First-principles data

We ran optB86b-vdW on r²SCAN geometries on Os migration by the vacancy mechanism in ScAl (Pm-3m) (starting from Os on Sc's site and a vacancy of Sc, whose lowest pair has Os moved to Al's site) (remark: not checked against measurements; activation energies built on it missed their lab check) and found that its 3D migration barrier is 1.81 eV and its highest saddle-point energy for solute jumps, relative to the most stable solute–vacancy pair is 1.81 eV.

When diffusion of the interstitial C along the Σ5 (210)[001] symmetric tilt grain boundary in fluorite NiSi2 is calculated with RPBE (remark: not checked against measurements), the migration energy barrier in the [001] direction is 1.90 eV, the migration energy barrier in the [1-20] direction is 1.90 eV, the migration barrier along the easiest direction, referenced to bulk is 1.45 eV and the migration barrier in the easiest direction minus the bulk's, plus the segregation energy is -1.00 eV.

When Cr migration by the vacancy mechanism in MoP (P-6m2) (on Mo's site, paired with a vacancy of Mo) is calculated with DFT (r2SCAN) (remark: not checked against measurements; activation energies built on it missed their lab check), the migration barrier within the (001) plane is 3.89 eV, the upper-bound activation energy for migration in three dimensions is 5.30 eV and the highest saddle-point energy for solute jumps, relative to the most stable solute–vacancy pair is 1.87 eV.

We ran RPBE on r²SCAN geometries on In diffusion via vacancies in AlTi2N (P63/mmc) (on the Al sublattice, in a pair with one Al vacancy) (remark: not checked against measurements; activation energies built on it missed their lab check) and found that its migration barrier within the (001) plane is 0.70 eV and its highest saddle-point energy for solute jumps, relative to the most stable solute–vacancy pair is 0.60 eV.

We ran DFT (r2SCAN) on La diffusion via vacancies in ZrB2 (P6/mmm) (on the Zr sublattice, in a pair with one Zr vacancy) (remark: not checked against measurements; activation energies built on it missed their lab check) and found that its migration barrier within the (001) plane is 5.80 eV, its upper-bound activation energy for migration in three dimensions is 9.14 eV and its highest saddle-point energy for solute jumps, relative to the most stable solute–vacancy pair is 3.14 eV.

We ran DFT-PBEsol on diffusion of the pair of substitutional Cr and a vacancy on Al sites in bulk CsCl-type IrAl (remark: not checked against measurements) and found that its migration energy barrier is 3.59 eV.

When diffusion of the interstitial B along the (114)[1-10] symmetric tilt grain boundary in C11b WSi2 is calculated with DFT-PBEsol (remark: not checked against measurements), the migration energy barrier in the [1-10] direction is 1.70 eV, the migration energy barrier in the [22-1] direction is 1.70 eV, the migration barrier along the easiest direction, referenced to bulk is 0.16 eV and the migration barrier in the easiest direction minus the bulk's, plus the segregation energy is -1.70 eV.

We ran RPBE on r²SCAN geometries on Rh interstitial migration in TaN (P-6m2) (remark: not checked against measurements) and found that its migration barrier within the (001) plane is 2.26 eV, its upper-bound activation energy for migration in three dimensions is 3.61 eV and its highest saddle-point energy along the Rh diffusion path relative to bulk Rh is 12.71 eV.

We ran RPBE on r²SCAN geometries on Ti migration by the vacancy mechanism in OsAl (Pm-3m) (starting from Ti on Os's site and a vacancy of Os, whose lowest pair has Ti moved to Al's site) (remark: not checked against measurements; an upper bound; activation energies built on it missed their lab check) and found that its 3D migration barrier is 3.08 eV and its highest saddle-point energy for solute jumps, relative to the most stable solute–vacancy pair is 1.70 eV.

When diffusion of the O self-interstitial along the Σ13 (510)[001] symmetric tilt grain boundary in rock-salt MgO (charge 0) is calculated with hybrid DFT (HSE06) (remark: the same calculation in r2SCAN missed its lab check), the migration energy barrier in the [1-50] direction is 3.10 eV.

We ran optB86b-vdW on r²SCAN geometries on Ir interstitial migration in AlTi2C (P63/mmc) (remark: not checked against measurements) and found that its migration barrier within the (001) plane is 0.65 eV, its upper-bound activation energy for migration in three dimensions is 7.28 eV and its highest saddle-point energy along the Ir diffusion path relative to bulk Ir is 0.36 eV.

We ran PBEsol on r²SCAN geometries on Pd diffusion via vacancies in RuSi (Pm-3m) (on the Si sublattice, in a pair with one Si vacancy) (remark: not checked against measurements; activation energies built on it missed their lab check) and found that its 3D migration barrier is 3.20 eV and its highest saddle-point energy for solute jumps, relative to the most stable solute–vacancy pair is 3.21 eV.